crystal; space group; system; method; remark; result; experiment
layered perovskite K2La2Ti3O10; -; -0.8% biaxial strain in the (110) plane; GGA-PBE; -; "a-axis length 3.901 Å; c-axis length 29.81 Å; volumetric mass density 4.829 g/cm3; mean distance to the closest neighbouring atom 2.075 Å; minimum first-shell distance around Ti 1.757 Å; longest center-to-vertex distance in the Ti coordination polyhedron 1.951 Å"; unstrained K2La2Ti3O10 (Ruddlesden-Popper type, I4/mmm): a = 3.877, c = 29.824 Å
GeSiO4; C2; -0.75% biaxial strain in the (001) plane; GGA-PBEsol; -; mean atomic volume 15.6 Å3/atom; -
WC; P63mc; on the lattice of WN; GGA-PBEsol; doubtful; DOS within ~0.2 eV of EF 0.232 states/eV per atom; -
Ag2PbGeTe4; Ama2, #40; -; AM05; -; mean atomic volume 30.8 Å3/atom; -
LiScCoH5; P4/nmm; +3% biaxial strain in the (001) plane, other dimensions held; GGA-PBE; -; "mean distance to the closest neighbouring atom 1.738 Å; minimum first-shell distance around Co 1.559 Å; longest center-to-vertex distance in the Co coordination polyhedron 1.581 Å"; -
SrFeNO2; P4/mmm, #123; -1% biaxial strain in the (001) plane; GGA-PBE; -; mean atomic volume 11.3 Å3/atom; -
PdAuAl4; R-3m; -; GGA-PBE; -; mean atomic volume 18.0 Å3/atom; -
Ba2ZrSnO6; P4/mmm, #123; +1.2% biaxial strain in the (110) plane; GGA-PBEsol; -; "strain-induced change in total energy 3.832 meV atom⁻¹; mean biaxial stress (tension positive) 3.776 GPa"; -